Relaxed structures from a DFT study of B on As's site in Ga7AlAs8 (F-43m)

They can include metastable forms and reference structures, such as a clean host or a free molecule. Learned potentials proposed many of the starting structures, and made any amorphous part.

A periodic cell (Al4As31BGa28, charge -2), relaxed in r2SCAN:
64
Lattice="0 11.3396 0 -11.3396 0 0 0 0 11.3396" pbc="T T T"
Al -5.686 0.012 0.02
Ga -8.503 2.836 0.019
Ga -2.854 2.851 0.009
Al -11.327 5.653 0.021
Ga -5.677 5.662 0.039
Ga -8.489 8.486 0.009
As -1.416 1.425 1.415
As -1.422 7.079 1.421
As -9.914 9.923 1.416
As -4.259 9.917 1.422
As -7.049 1.468 1.452
As -4.302 4.204 1.467
As -9.87 4.29 1.452
As -7.135 7.037 1.467
Ga -8.502 0.038 2.825
Ga -2.853 0.02 2.839
Ga -11.302 2.836 2.824
Ga -2.872 5.668 2.834
Ga -11.318 8.485 2.839
Ga -5.671 8.468 2.834
Ga -5.887 3.043 3.054
Ga -8.294 5.451 3.054
As -4.295 1.463 4.217
B -7.053 4.284 4.24
As -1.411 4.255 4.243
As -9.875 7.044 4.217
As -7.083 9.927 4.243
As -1.413 9.925 4.246
As -9.871 1.469 4.281
As -4.307 7.032 4.297
Ga -8.266 3.073 5.424
Al -5.868 5.471 5.492
Al -11.314 0.025 5.642
Ga -2.852 8.487 5.645
Ga -5.663 0.026 5.666
Ga -2.854 2.837 5.66
Ga -11.312 5.676 5.666
Ga -8.502 8.485 5.66
As -7.106 1.48 7.024
As -9.86 4.232 7.023
As -4.285 4.284 7.041
As -7.054 7.054 7.041
As -1.405 1.429 7.073
As -1.417 7.088 7.08
As -9.91 9.934 7.073
As -4.251 9.921 7.08
Ga -8.473 0.034 8.467
Ga -2.83 0.013 8.493
Ga -5.659 2.835 8.476
Ga -11.305 2.865 8.467
Ga -8.504 5.679 8.475
Ga -2.851 5.664 8.485
Ga -11.327 8.509 8.494
Ga -5.674 8.487 8.486
As -9.914 1.424 9.908
As -4.26 1.412 9.926
As -7.085 4.254 9.915
As -1.414 4.253 9.913
As -9.927 7.078 9.926
As -4.266 7.072 9.931
As -7.086 9.925 9.913
As -1.415 9.925 9.918
Ga -11.33 0.008 11.335
Ga -2.837 8.502 11.337

A periodic cell (Al4As31BGa28), relaxed in r2SCAN with forces of up to 0.34 eV/Å left:
64
Lattice="0 11.3396 0 -11.3396 0 0 0 0 11.3396" pbc="T T T"
Al -5.681 0.019 0.026
Al -0.04 5.669 0.016
Ga -2.889 8.501 0.003
Ga -5.662 5.502 0.151
As -1.453 1.327 1.414
As -7.047 1.478 1.431
As -4.132 4.132 1.433
As -10.036 4.155 1.396
As -1.442 7.094 1.408
As -4.367 9.829 1.445
As -9.906 9.932 1.46
As -6.91 6.347 2.172
Ga -8.453 0.062 2.831
Ga -0.064 2.74 2.842
Ga -2.817 5.653 2.848
Ga -0.034 8.489 2.829
Ga -2.938 11.303 2.835
Ga -5.796 3.055 2.942
Ga -5.658 8.363 3.005
Ga -8.837 5.386 3.089
B -6.854 4.593 3.921
As -4.321 1.46 4.218
As -1.405 9.969 4.244
As -9.839 1.502 4.252
As -1.423 4.225 4.275
As -10.031 7.089 4.337
As -7.103 9.91 4.26
As -4.128 7.072 4.369
Ga -8.277 3.296 5.245
Al -5.766 5.581 5.473
Al -11.304 0.068 5.64
Ga -5.68 0.033 5.659
Ga -2.884 2.827 5.672
Ga -8.513 8.5 5.682
Ga -2.771 8.549 5.717
Ga -0.071 5.665 5.753
As -7.101 1.602 6.908
As -9.849 4.279 7.014
As -4.317 4.279 7.047
As -7.049 7.069 7.025
As -1.42 1.427 7.073
As -9.937 9.943 7.066
As -4.257 9.943 7.085
As -1.455 7.09 7.171
Ga -8.509 0.138 8.354
Ga -11.304 2.862 8.439
Ga -2.835 0.009 8.499
Ga -5.674 2.841 8.48
Ga -8.454 5.68 8.457
Ga -2.936 5.666 8.535
Ga -5.664 8.476 8.473
Ga -0.003 8.521 8.508
As -7.061 10.02 9.811
As -9.93 1.428 9.895
As -4.263 1.406 9.913
As -7.1 4.246 9.933
As -1.409 4.261 9.879
As -9.911 7.045 9.921
As -1.435 9.909 9.933
As -4.363 7.053 10.016
Ga -8.74 8.806 11.038
Ga -8.507 2.813 11.338
Ga -2.772 2.779 11.294
Ga -0.002 11.332 11.319

A periodic cell (Al4As31BGa28, charge -2), relaxed in r2SCAN:
64
Lattice="0 11.3396 0 -11.3396 0 0 0 0 11.3396" pbc="T T T"
Al -5.664 0.001 0.007
Al -0.008 5.687 0.005
As -7.1 1.42 1.414
As -1.396 1.381 1.372
As -9.93 4.252 1.415
As -4.252 4.262 1.407
As -7.087 7.098 1.409
As -1.444 7.144 1.358
As -4.205 9.905 1.359
As -9.971 9.955 1.37
Ga -2.843 0.008 2.807
Ga -5.67 2.838 2.827
Ga -0.014 2.814 2.818
Ga -8.509 5.678 2.828
Ga -2.819 5.709 2.802
Ga -5.642 8.532 2.803
Ga -0.001 8.506 2.806
Ga -8.537 11.335 2.817
As -1.428 4.257 4.245
As -7.095 9.921 4.247
As -1.423 9.925 4.245
As -9.95 1.398 4.267
As -4.26 1.414 4.257
As -7.097 4.25 4.251
As -9.936 7.087 4.256
As -4.263 7.088 4.251
Ga -8.52 2.828 5.671
Ga -2.823 2.818 5.686
Al -5.68 5.67 5.67
Ga -0.022 5.686 5.692
Ga -8.534 8.524 5.687
Ga -2.844 8.507 5.685
Ga -5.665 11.329 5.69
Al -0.022 11.328 5.711
As -7.103 1.408 7.1
As -1.469 1.367 7.137
As -9.942 4.245 7.098
As -4.257 4.254 7.085
As -7.099 7.091 7.085
As -1.398 7.136 7.127
As -9.983 9.879 7.137
As -4.216 9.952 7.126
Ga -5.655 2.815 8.514
Ga -0.014 2.794 8.509
Ga -8.539 5.696 8.515
Ga -2.843 5.697 8.499
Ga -5.654 8.504 8.497
Ga -8.553 11.334 8.51
Ga -0.219 8.705 8.719
Ga -2.655 11.132 8.72
As -4.23 1.371 9.903
As -7.095 4.256 9.918
As -1.423 4.255 9.918
As -9.981 7.126 9.902
As -4.208 7.142 9.946
As -7.093 9.924 9.919
B -1.408 9.945 9.898
As -9.987 1.361 9.972
Ga -2.617 8.735 11.11
Ga -0.227 11.126 11.143
Ga -8.533 2.818 11.319
Ga -2.844 2.812 11.332
Ga -5.652 5.699 11.313
Ga -8.537 8.506 11.334

A periodic cell (Al8As63BGa56), relaxed in r2SCAN with forces of up to 0.14 eV/Å left:
128
Lattice="-11.3396 0 11.3396 0 11.3396 11.3396 -11.3396 11.3396 0" pbc="T T T"
Ga -11.337 11.334 0.004
As -1.419 1.415 1.423
As -4.249 4.254 1.421
As -7.081 7.094 1.415
As -9.923 9.919 1.423
Ga -11.351 8.504 2.848
Ga -8.501 11.332 2.839
Ga -11.333 14.169 2.839
As -4.248 1.417 4.258
As -7.083 4.259 4.261
As -1.421 4.251 4.252
As -9.925 7.09 4.257
As -4.247 7.092 4.251
As -12.757 9.926 4.274
As -7.088 9.916 4.254
As -9.922 12.752 4.259
Ga -11.351 5.678 5.695
Al -5.666 5.671 5.675
Ga -14.181 8.492 5.707
Ga -8.535 8.5 5.703
Ga -16.985 11.314 5.694
Al -11.339 11.34 5.7
Ga -5.674 11.327 5.67
Ga -14.16 14.146 5.7
Ga -8.504 14.164 5.673
Ga -11.336 16.999 5.668
As -7.081 1.413 7.096
As -9.923 4.252 7.09
As -4.252 4.257 7.089
As -12.733 7.128 7.136
As -7.09 7.093 7.093
As -1.417 7.087 7.088
As -9.976 9.906 7.138
As -4.252 9.92 7.089
As -15.545 9.956 7.135
As -12.78 12.718 7.129
As -7.092 12.751 7.094
As -9.924 15.589 7.092
Ga -11.346 2.833 8.514
Ga -14.183 5.681 8.503
Ga -8.53 5.684 8.518
Ga -16.974 8.493 8.499
Ga -5.68 8.505 8.517
Ga -19.834 11.321 8.513
Ga -8.54 11.325 8.509
Ga -2.833 11.336 8.505
Ga -16.98 14.146 8.52
Ga -11.338 14.135 8.505
Ga -5.672 14.168 8.506
Ga -14.168 16.994 8.513
Ga -8.499 17.003 8.504
Ga -11.332 19.837 8.504
Ga -11.553 8.673 8.725
Ga -13.964 11.126 8.714
As -9.92 1.416 9.923
As -12.755 4.266 9.927
As -7.092 4.256 9.917
As -9.969 7.128 9.901
As -4.256 7.085 9.925
As -18.406 9.922 9.926
B -12.762 9.93 9.923
As -7.101 9.925 9.929
As -1.415 9.921 9.924
As -15.552 12.717 9.901
As -4.252 12.754 9.924
As -12.755 15.582 9.928
As -7.085 15.594 9.928
As -9.919 18.424 9.926
As -15.547 7.132 9.951
As -9.963 12.719 9.952
Ga -13.953 8.675 11.123
Ga -11.549 11.12 11.135
Ga -14.168 2.832 11.335
Ga -16.984 5.678 11.33
Al -11.335 5.688 11.348
Ga -19.835 8.506 11.333
Ga -8.543 8.494 11.35
Al -16.979 11.339 11.342
Al -5.679 11.333 11.337
Ga -14.178 14.134 11.346
Ga -8.529 14.146 11.334
Ga -19.84 14.168 11.345
Ga -17.016 16.998 11.346
Al -11.347 17.003 11.336
Ga -14.178 19.837 11.345
As -12.782 7.13 12.712
As -15.543 9.903 12.702
As -9.969 9.96 12.715
As -12.732 12.719 12.722
As -9.923 4.255 12.754
As -7.094 7.09 12.759
As -4.258 9.924 12.755
As -18.422 12.753 12.758
As -7.089 12.757 12.756
As -15.589 15.591 12.76
As -9.926 15.598 12.754
As -12.758 18.426 12.761
Ga -16.975 8.502 14.147
Ga -11.333 8.492 14.142
Ga -14.177 11.323 14.143
Ga -14.156 5.684 14.154
Ga -8.527 11.318 14.156
Ga -11.347 14.147 14.152
Ga -17.009 14.164 14.178
Ga -5.672 14.162 14.18
Ga -19.842 16.995 14.18
Ga -14.176 17.003 14.184
Ga -8.502 16.997 14.175
Ga -17.011 19.835 14.181
Ga -14.173 22.661 14.185
As -9.923 7.09 15.588
As -12.751 9.926 15.581
As -7.088 9.928 15.595
As -15.589 12.751 15.591
As -9.926 12.756 15.593
As -18.422 15.59 15.599
As -12.751 15.592 15.597
As -15.591 18.428 15.602
Ga -14.164 8.505 17.001
Al -11.344 11.333 17.004
Ga -14.178 14.168 17.01
Ga -8.499 14.158 17.011
Al -17.009 17.004 17.015
Ga -19.841 19.834 17.012
As -9.922 9.926 18.425
As -12.755 12.759 18.427
As -15.592 15.592 18.43
As -18.419 18.429 18.431

A periodic cell (Al8As63BGa56, charge -2), relaxed in r2SCAN:
128
Lattice="-11.3396 0 11.3396 0 11.3396 11.3396 -11.3396 11.3396 0" pbc="T T T"
As -1.422 1.419 1.416
As -4.25 4.258 1.416
As -7.08 7.087 1.415
As -9.922 9.919 1.418
Ga -11.347 8.509 2.848
Ga -14.17 11.334 2.848
Ga -8.501 11.343 2.84
As -4.256 7.087 4.246
As -4.254 1.418 4.259
As -7.086 4.252 4.255
As -1.431 4.252 4.253
As -9.923 7.086 4.259
As -12.757 9.923 4.273
As -7.089 9.911 4.253
As -9.928 12.754 4.255
Ga -11.362 5.696 5.697
Al -5.667 5.672 5.671
Ga 0.001 5.665 5.665
Ga -14.182 8.497 5.705
Ga -8.534 8.525 5.7
Ga -16.983 11.318 5.696
Al -11.335 11.346 5.701
Ga -5.676 11.342 5.665
Ga -14.155 14.146 5.701
As -7.079 1.417 7.087
As -4.254 4.248 7.086
As -9.925 4.26 7.09
As -12.729 7.135 7.136
As -7.092 7.086 7.083
As -1.421 7.088 7.085
As -15.546 9.949 7.135
As -9.973 9.899 7.131
As -4.253 9.918 7.084
As -12.78 12.709 7.131
As -7.093 12.755 7.089
As -9.926 15.591 7.092
Ga -11.35 2.847 8.509
Ga -14.184 5.706 8.496
Ga -8.532 5.702 8.524
Ga -16.975 8.497 8.498
Ga -5.687 8.512 8.508
Ga -19.832 11.335 8.509
Ga -8.543 11.344 8.497
Ga -16.978 14.147 8.524
Ga -11.336 14.139 8.498
Ga -14.17 16.995 8.509
Ga -11.55 8.72 8.717
Ga -13.961 11.13 8.719
As -9.922 1.421 9.919
As -12.755 4.279 9.922
As -7.088 4.252 9.909
As -9.975 7.131 9.896
As -4.256 7.087 9.917
As -18.407 9.924 9.921
B -12.757 9.92 9.922
As -7.11 9.922 9.924
As -1.421 9.923 9.921
As -15.55 12.707 9.898
As -9.972 12.71 9.949
As -4.258 12.758 9.928
As -12.758 15.575 9.924
As -7.089 15.591 9.93
As -9.925 18.426 9.928
As -15.545 7.135 9.952
Ga -13.963 8.719 11.13
Ga -11.555 11.127 11.125
Ga -11.338 0.003 11.341
Ga -14.168 2.849 11.329
Ga -16.983 5.694 11.318
Al -11.333 5.704 11.346
Ga -5.676 5.665 11.34
Ga -19.831 8.511 11.332
Ga -8.546 8.496 11.344
Al -16.979 11.346 11.345
Al -5.685 11.333 11.332
Ga -14.184 14.138 11.344
Ga -8.534 14.147 11.32
Ga -19.839 14.18 11.343
Al -11.346 16.996 11.333
Ga -14.18 19.841 11.344
As -12.784 7.131 12.706
As -15.549 9.898 12.706
As -9.97 9.952 12.709
As -12.73 12.71 12.708
As -9.927 4.257 12.753
As -7.088 7.092 12.752
As -4.256 9.929 12.757
As -18.424 12.753 12.754
As -7.092 12.756 12.752
As -15.589 15.592 12.754
As -9.924 15.588 12.754
As -12.752 18.424 12.755
Ga -14.154 5.7 14.146
Ga -16.981 8.527 14.145
Ga -11.337 8.497 14.134
Ga -14.183 11.345 14.135
Ga -8.533 11.324 14.145
Ga -11.357 14.146 14.145
Ga -11.338 2.841 14.178
Ga -8.508 5.674 14.172
Ga -5.673 8.504 14.178
Ga -17.011 14.177 14.175
Ga -5.67 14.172 14.17
Ga -14.177 17.008 14.179
Ga -8.506 17.009 14.172
As -9.929 7.092 15.59
As -12.756 9.925 15.569
As -7.09 9.933 15.59
As -15.59 12.754 15.589
As -9.926 12.755 15.588
As -18.429 15.598 15.59
As -12.748 15.59 15.59
As -15.592 18.429 15.595
Ga -14.168 8.511 16.99
Al -11.346 11.334 16.995
Ga -19.846 14.177 17.007
Ga -14.18 14.181 17.007
Ga -8.509 14.171 17.011
Al -17.013 17.014 17.008
Ga -19.841 19.842 17.006
As -9.922 9.928 18.423
As -12.753 12.756 18.421
As -15.595 15.6 18.426
As -18.424 18.429 18.429
Ga -11.336 8.504 19.84
Ga -14.18 11.346 19.84
Ga -17.012 14.179 19.84
Ga -19.841 17.008 19.843

A periodic cell (Al4As31BGa28), relaxed in HSE06 with forces of up to 0.20 eV/Å left:
64
Lattice="0 11.3396 0 -11.3396 0 0 0 0 11.3396" pbc="T T T"
Ga -2.854 2.843 0.003
Al -0.017 5.688 0.001
Al -5.664 11.326 0.012
As -7.094 1.413 1.409
As -1.415 1.39 1.387
As -9.93 4.251 1.415
As -4.267 4.264 1.421
As -7.101 7.098 1.41
As -1.446 7.122 1.377
As -9.986 9.94 1.359
As -4.214 9.898 1.374
Ga -8.539 0.015 2.806
Ga -5.679 2.841 2.831
Ga -0.012 2.827 2.82
Ga -8.516 5.684 2.825
Ga -2.837 5.701 2.816
Ga -5.651 8.527 2.806
Ga -0.016 8.512 2.806
Ga -2.85 11.338 2.809
As -1.425 4.253 4.246
As -1.424 9.921 4.248
As -9.938 1.4 4.26
As -4.252 1.408 4.256
As -7.096 4.252 4.251
As -9.929 7.091 4.252
As -4.269 7.082 4.255
As -7.091 9.911 4.253
Ga -5.656 0.011 5.691
Ga -8.513 2.835 5.664
Ga -2.834 2.829 5.68
Al -5.683 5.673 5.672
Ga -0.013 5.686 5.678
Ga -8.534 8.527 5.691
Ga -2.839 8.504 5.674
Al -0.005 11.321 5.69
As -7.097 1.399 7.104
As -1.433 1.379 7.117
As -9.924 4.247 7.089
As -4.256 4.247 7.087
As -7.089 7.093 7.089
As -1.4 7.11 7.115
As -9.976 9.882 7.132
As -4.195 9.918 7.147
Ga -5.655 2.82 8.504
Ga -0.001 2.822 8.508
Ga -8.53 5.698 8.503
Ga -2.844 5.694 8.501
Ga -5.656 8.504 8.517
Ga -8.551 11.33 8.507
Ga -0.229 8.699 8.667
Ga -2.64 11.212 8.683
As -4.214 1.361 9.931
As -7.089 4.242 9.927
As -1.424 4.251 9.921
As -9.974 7.112 9.904
As -4.212 7.119 9.946
As -7.091 9.927 9.917
As -9.976 1.367 9.953
B -1.39 9.861 9.953
Ga -2.644 8.706 11.141
Ga -0.262 11.214 11.123
Ga -8.537 2.82 11.326
Ga -5.665 5.703 11.321
Ga -8.545 8.523 11.314

A periodic cell (Al4As31BGa28, charge -2), relaxed in HSE06:
64
Lattice="0 11.3396 0 -11.3396 0 0 0 0 11.3396" pbc="T T T"
Al -5.664 0.002 0.004
Al -0.01 5.686 0.006
As -7.098 1.416 1.415
As -1.402 1.38 1.373
As -9.932 4.251 1.413
As -4.254 4.264 1.41
As -7.088 7.096 1.41
As -1.441 7.136 1.365
As -9.97 9.947 1.373
As -4.215 9.91 1.365
Ga -2.845 0.008 2.809
Ga -5.671 2.839 2.827
Ga -0.018 2.813 2.815
Ga -8.511 5.677 2.828
Ga -2.82 5.704 2.806
Ga -5.647 8.53 2.807
Ga -0.003 8.504 2.809
Ga -8.539 11.333 2.816
As -1.425 4.255 4.249
As -4.263 7.087 4.25
As -7.096 9.925 4.249
As -1.426 9.924 4.248
As -9.947 1.404 4.263
As -4.261 1.416 4.255
As -7.095 4.254 4.252
As -9.932 7.09 4.255
Ga -8.52 2.831 5.67
Ga -2.826 2.817 5.688
Al -5.678 5.67 5.671
Ga -0.022 5.69 5.691
Ga -8.533 8.524 5.689
Ga -2.845 8.504 5.686
Ga -5.661 11.328 5.691
Al -0.02 11.331 5.703
As -7.101 1.411 7.094
As -1.462 1.37 7.129
As -9.94 4.25 7.095
As -4.261 4.251 7.086
As -7.097 7.088 7.085
As -1.401 7.133 7.125
As -9.98 9.89 7.13
As -4.217 9.947 7.125
Ga -5.656 2.811 8.517
Ga -0.014 2.801 8.506
Ga -8.54 5.696 8.516
Ga -2.844 5.695 8.497
Ga -5.655 8.505 8.496
Ga -8.548 11.337 8.507
Ga -0.217 8.706 8.718
Ga -2.648 11.133 8.718
As -4.227 1.372 9.907
As -7.095 4.256 9.917
As -1.425 4.256 9.92
As -9.98 7.121 9.908
As -4.212 7.137 9.938
As -7.094 9.924 9.921
B -1.409 9.941 9.903
As -9.979 1.372 9.959
Ga -2.62 8.732 11.114
Ga -0.222 11.128 11.14
Ga -8.531 2.817 11.321
Ga -2.845 2.814 11.336
Ga -5.652 5.698 11.313
Ga -8.537 8.504 11.335

A periodic cell (Al4As31BGa28), relaxed in DD-RSH-CAM with forces of up to 0.20 eV/Å left:
64
Lattice="0 11.3396 0 -11.3396 0 0 0 0 11.3396" pbc="T T T"
Ga -2.854 2.845 0.004
Al -0.018 5.687 0.001
Al -5.665 11.325 0.013
As -7.091 1.412 1.407
As -1.414 1.392 1.388
As -9.932 4.254 1.411
As -4.269 4.265 1.421
As -7.103 7.101 1.408
As -1.446 7.12 1.374
As -9.99 9.945 1.355
As -4.215 9.899 1.37
Ga -8.541 0.015 2.805
Ga -2.85 -0.001 2.809
Ga -5.678 2.841 2.832
Ga -0.01 2.829 2.821
Ga -8.515 5.684 2.824
Ga -2.837 5.702 2.817
Ga -5.652 8.528 2.805
Ga -0.016 8.512 2.805
As -1.427 4.252 4.245
As -1.421 9.924 4.25
As -9.942 1.397 4.264
As -4.252 1.408 4.258
As -7.093 4.254 4.253
As -9.929 7.092 4.251
As -4.274 7.08 4.259
As -7.092 9.913 4.252
Ga -5.655 0.009 5.694
Ga -8.511 2.833 5.664
Ga -2.832 2.828 5.681
Al -5.684 5.672 5.673
Ga -0.012 5.684 5.676
Ga -8.533 8.527 5.69
Ga -2.839 8.504 5.673
Al -0.006 11.321 5.692
As -7.097 1.398 7.105
As -1.432 1.375 7.118
As -9.923 4.246 7.088
As -4.258 4.249 7.084
As -7.086 7.091 7.087
As -1.398 7.108 7.113
As -9.978 9.882 7.129
As -4.191 9.921 7.151
Ga -5.653 2.818 8.505
Ga 0.001 2.821 8.508
Ga -8.53 5.698 8.502
Ga -2.843 5.694 8.501
Ga -5.655 8.505 8.518
Ga -8.552 11.33 8.507
Ga -0.229 8.696 8.663
Ga -2.637 11.21 8.687
As -4.216 1.356 9.934
As -7.089 4.243 9.926
As -1.421 4.253 9.922
As -9.98 7.109 9.903
As -4.21 7.12 9.947
As -7.089 9.93 9.918
As -9.976 1.367 9.956
B -1.389 9.858 9.953
Ga -2.646 8.703 11.143
Ga -0.264 11.218 11.123
Ga -8.536 2.82 11.325
Ga -5.666 5.705 11.321
Ga -8.547 8.525 11.312

A periodic cell (Al4As31BGa28, charge -2), relaxed in DD-RSH-CAM:
64
Lattice="0 11.3396 0 -11.3396 0 0 0 0 11.3396" pbc="T T T"
Al -5.664 0.001 0.006
Al -0.007 5.687 0.004
As -7.095 1.414 1.409
As -1.396 1.381 1.371
As -9.936 4.256 1.41
As -4.252 4.262 1.407
As -7.087 7.098 1.408
As -1.44 7.138 1.353
As -4.212 9.91 1.354
As -9.971 9.956 1.369
Ga -2.843 0.007 2.807
Ga -5.67 2.838 2.827
Ga -0.014 2.813 2.819
Ga -8.509 5.678 2.828
Ga -2.82 5.709 2.802
Ga -5.643 8.531 2.804
Ga -0.002 8.506 2.806
Ga -8.537 11.334 2.818
As -1.428 4.258 4.245
As -7.094 9.922 4.246
As -9.954 1.395 4.271
As -4.258 1.415 4.256
As -7.093 4.255 4.257
As -9.935 7.089 4.255
As -4.266 7.085 4.254
As -1.418 9.929 4.252
Ga -8.521 2.828 5.672
Ga -2.823 2.818 5.687
Al -5.68 5.671 5.67
Ga -0.022 5.686 5.692
Ga -8.534 8.524 5.688
Ga -2.844 8.506 5.686
Ga -5.665 11.329 5.69
Al -0.021 11.328 5.711
As -7.103 1.408 7.099
As -1.465 1.36 7.132
As -9.942 4.246 7.098
As -4.263 4.259 7.08
As -7.094 7.085 7.081
As -1.397 7.136 7.126
As -9.989 9.883 7.132
As -4.216 9.953 7.125
Ga -5.656 2.815 8.514
Ga -0.014 2.794 8.509
Ga -8.54 5.695 8.516
Ga -2.843 5.696 8.498
Ga -5.654 8.505 8.497
Ga -8.553 11.333 8.509
Ga -0.22 8.704 8.72
Ga -2.656 11.131 8.721
As -4.233 1.368 9.907
As -7.095 4.257 9.918
As -1.419 4.26 9.924
As -9.985 7.122 9.905
As -4.207 7.143 9.944
As -7.088 9.929 9.925
B -1.407 9.945 9.898
As -9.985 1.362 9.97
Ga -2.617 8.735 11.11
Ga -0.227 11.126 11.143
Ga -8.532 2.819 11.319
Ga -2.844 2.812 11.333
Ga -5.651 5.699 11.313
Ga -8.538 8.505 11.334
